- Sr$_{2}$MgAu$_{4}$Ge$_{3}$ (C222, orthorhombic): r²SCAN density of states within about 0.4 eV of the Fermi level 0.383 states/eV per atom
- BaZnS$_{2}$O$_{8}$ (P$\bar{3}$, trigonal), neutral sulfur vacancy defect (Vac$_\text{S}$), cell size N$_{atoms}$ = 36: PBEsol net spin moment of the cell 6 μB, largest spin moment on one atom 1.372 μB
- PbB$_{2}$ZrO$_{6}$ (R$\bar{3}$, rhombohedral), neutral boron vacancy defect (Vac$_\text{B}$), 30-atom host supercell, chemical potentials taken from the elemental phases: HSE06 defect formation energy 11.01 eV
- WSi$_{7}$C$_{8}$ (Pm, monoclinic), substitutional germanium on the carbon site (Ge$_\text{C}$) (site 2 of 8), 1 out of 16: r²SCAN density of states within about 0.4 eV of the Fermi level 0.156 states/eV per atom
- Ni7GaAs2 (I4/mmm): PBEsol bulk modulus 187 GPa
- IrB$_{2}$ (iridium diboride) (Pmmn, orthorhombic), (001) surface, 8.0 Å slab: r²SCAN work function 4.32 eV
- Sc$_{4}$PN$_{3}$ (Pm$\bar{3}$m, cubic): r²SCAN shear modulus (Hill average) 124.5 GPa, Young's modulus (Hill average) 296.6 GPa, Poisson's ratio (Hill average) 0.192, longitudinal speed of sound in a polycrystal 9.128 km/s, transverse speed of sound in a polycrystal 5.638 km/s, elastic Debye temperature 779.4 K
- CaAu$_{2}$GaAl(100) surface (P4/nmm, tetragonal), 4.3 Å slab: PBEsol surface energy 0.97 J/m2
- HoCuPb(11$\bar{2}$0) surface (P6$_{3}$mc, hexagonal), 4.6 Å slab: PBEsol surface energy 1.07 J/m2
- α-cristobalite silicon dioxide (P4$_{1}$2$_{1}$2, tetragonal), substitutional platinum on the silicon site (Pt$_\text{Si}$), 1 out of 8: rVV10 net spin moment of the cell 2 μB, largest spin moment on one atom 0.917 μB
- TiPbO$_{4}$ (I4$_{1}$md, tetragonal): HSE06 calculated widest gap near the Fermi level 2.539 eV, calculated gap between filled and empty levels 2.539 eV
- FeMn2S4 (Cm): PBEsol lattice constant a 11.65 Å, lattice constant b 6.791 Å, lattice constant c 6.739 Å
- Ti2Ni2CuAl5 (P4/mbm), (100) surface, 4.3 Å film: r²SCAN density of states within about 0.2 eV of the Fermi level 0.863 states/eV per atom
- YLuCl$_{2}$Br$_{4}$ (C2, monoclinic): optB88-vdW hole mass (harmonic mean over directions) 1.211 m_e, energy of mixing from YClBr2 and LuClBr2 in the C2/m structure -0.193 meV/atom
- Li$_{3}$PSe$_{4}$ (lithium tetraselenophosphate) (Pmn2$_{1}$, orthorhombic): PET-OMat-S (machine-learned potential) bulk modulus 25 GPa
- Ba$_{8}$La (I4/mmm, tetragonal), neutral barium vacancy defect (Vac$_\text{Ba}$) (next to 11 Ba and 1 La), cell size N$_{atoms}$ = 27: HSE06 density of states within about 0.4 eV of the Fermi level 1.536 states/eV per atom
- ScPd7P2 (I4/mmm), neutral Pd vacancy (4-fold site), 30-atom cell, from the pure elements: PBEsol defect formation energy 1.19 eV
- Y$_{3}$IrAu$_{2}$In$_{3}$ (P$\bar{6}$2m, hexagonal): SevenNet-0 (machine-learned potential) (remark: without LO-TO splitting) top optical phonon 138 cm-1
- Ba$_{2}$Au$_{4}$In$_{3}$Sb (P$\bar{4}$m2, tetragonal), neutral gold vacancy defect (Vac$_\text{Au}$) (site 1 of 3), cell size N$_{atoms}$ = 30: HSE12 density of states within about 0.4 eV of the Fermi level 0.387 states/eV per atom
- ordered Sn$_{0.4}$Ge$_{0.6}$ (Cm, monoclinic), neutral oxygen interstitial (O$_\text{i}$), Sn-rich case, periodic cell with 30 atoms: WC (remark: doubtful: it includes the strain energy of another functional's geometry) defect formation energy -1.47 eV
- Nb$_{2}$IrAl$_{3}$ (P6$_{3}$/mmc, hexagonal): LDA calculated band gap 0.00 eV
- HfMoPt$_{4}$Si$_{6}$ (Pm, monoclinic), substitutional aluminum on the silicon site (Al$_\text{Si}$) (next to 2 Hf, 2 Mo and 2 Pt), 1 out of 12: r²SCAN substitution energy 0.48 eV
- YZrSb (I4/mmm), neutral Y vacancy, 30-atom cell: r²SCAN mean outward shift of the defect site's first shell of neighbours -0.019 Å, largest shift of a host atom 0.046 Å
- Ca$_{3}$SO$_{5}$ (Imm2, orthorhombic): PBEsol mean electron mass 0.53 m_e